Simulation summary

Q: What does r2SCAN+rVV10 give for a C atom (in C2H9N2Si; bonded to 3 H and Si; one of 2 alike) of the adsorbed product of the step O-SiMe2(NMe2)* + N2H4 → O-SiMe2(NHNH2)* + HNMe2 (earlier: SiMe2(NMe2)2 binds at O-H and loses NMe2 as HNMe2) on α-cristobalite SiO2(101) with 4.9 single silanols per nm² (coverage 0.61 per nm²) (remark: the product may have lower forms)?
A: The interatomic distance between bonded C and H atoms is 1.09 Å, the interatomic distance between bonded C and Si atoms is 1.85 Å and the height above the topmost non-hydrogen atom of the adsorbate-free surface is 2.6 Å.